Crystal & Case & Method & Remark & Result \\
\hline
surface step AlH(CH$_{3}$)$_{2}$* → AlH(CH$_{3}$)* + CH$_{3}$* on NiAl(110), aluminum/nickel-terminated, precovered by 1.2 iPr-dad per nm² & 1.64 nm² cell, iPr-dad: 1,4-diisopropyl-1,4-diazabutadiene & RPBE//rev-vdW-DF2 & - & activation energy from the adsorbed reactant 0.85 eV; transition-state energy relative to the separately adsorbed products 0.30 eV; energy of the activated complex relative to the reactant in the gas phase 0.09 eV \\
dissociation of Rh(acac)(CO)$_{2}$* into Rh(CO)$_{2}$* and acac* on Rh(111) holding 11.4 Al adatoms per nm² & 1.57 nm² cell, acac: acetylacetonate & optB88-vdW//rev-vdW-DF2 & the same calculation in rev-vdW-DF2 missed its lab check on clean surfaces' barriers; the surface itself rearranges; a bond is so stretched that an adsorbate may be little more than its pieces; it may split as it lands; the layer has a lower arrangement that the search missed; the barrier may be far too high, as the path may not begin at the reactant's lowest pose; the layer rearranges into a higher form than its reference, and a lower one may exist; the search may have missed a lower arrangement of the layer & activation energy from the adsorbed reactant 0.51 eV \\
CH$_{3}$OH* → CH$_{3}$* + OH* on Ru(0001) precovered with 11.8 O atoms/nm² & simulation cell of 1.02 nm² in the surface plane & rev-vdW-DF2 & this method missed its lab check on clean surfaces' barriers; the barrier may be too high, as the path starts above the reactants' lowest state & activation energy from the adsorbed reactant 2.24 eV; transition-state energy relative to the separately adsorbed products 1.80 eV; energy of the activated complex relative to the reactant in the gas phase 1.51 eV; change in apparent activation energy relative to the clean surface, both measured from the gas phase 0.58 eV \\
splitting of surface-bound SiFI3 into surface-bound SiFI2 and one iodine adatom on the molybdenum/silicon-terminated (110) face of tetragonal MoSi2 & - & r2SCAN+rVV10//rev-vdW-DF2 & the same calculation in rev-vdW-DF2 missed its lab check; it probably has a faster way to split & activation energy from the adsorbed reactant 0.33 eV; energy of the activated complex relative to the reactant in the gas phase -2.69 eV \\